Calculated properties

1. BiGaO3 [R3c]: r2SCANh net magnetization 0.0 μB per atom
2. Ru2PrSiC [Cmcm, orthorhombic]: r2SCAN 300 K resistivity of 8-nm-wide square nanowires from r2SCAN, corrected for spin-orbit interaction where applicable 38.1 μΩ cm, r2SCAN Drude scattering time τ of electrons at room temperature, including any SOC correction 11.5 fs, phonon contribution to the resistivity at 77 K from Ziman's formula with the r2SCAN functional and any spin-orbit coupling (SOC) correction 4.90 μΩ cm, r2SCAN plasma frequency 3.37 eV, r2SCAN phonon-limited temperature coefficient of resistivity α at room temperature with any correction for spin-orbit coupling 0.394 % per K, resistivity anisotropy ρ$_{max}$/ρ$_{min}$ (r2SCAN, with any spin-orbit correction) 2.36
3. PrP$_{2}$ [P2$_{1}$/c, #14]: r2SCAN+rVV10 shear modulus G 52 GPa, Young's modulus of elasticity 129 GPa
4. Ni$_{2}$IO$_{6}$ [Pnnm, #58]: r2SCAN+U E$_{form}$ -0.7 eV per atom
5. Bi$_{2}$(SeO$_{3}$)$_{3}$ [P2$_{1}$/c, #14]: HSE06 calculated electronic band gap 4.8 eV
6. BaCuSiTe$_{3}$ [Pc, #7]: strained cells' levels (r2SCAN, without spin-orbit coupling) deformation potential constant E$_{1}$ for electrons 1.4 eV
7. Ti$_{2}$Ge [P6$_{3}$/mmc, #194]: r2SCAN+rVV10 E$_{form}$ -0.6 eV per atom
8. Rh$_{2}$TaGa(331) [Fm$\bar{3}$m, #225]: PBEsol surface energy σ 1.8 J m⁻²